Computed values

Formula  System  Functional  Remark  Bader charge of the attacked Si [e]  Bader charge of the leaving O [e]  Bader charge of the molecule's Br [e]  Bader charge of the transferred H [e]
Si<sub>32</sub>P<sub>4</sub>O<sub>74</sub> model of phosphosilicate glass with one phosphorus atom per eight silicon atoms  reaction Si-O + HBr → Si-Br + H-O of one molecule with one Si-O bond, after reaction at a typical 1.62 Å bond between the Si under attack (4 O neighbors) and the leaving O (2 Si neighbors, bond angle 148°)  r2SCAN+rVV10  the glass is a bond-switching model  3.13  -1.48  -0.67  0.66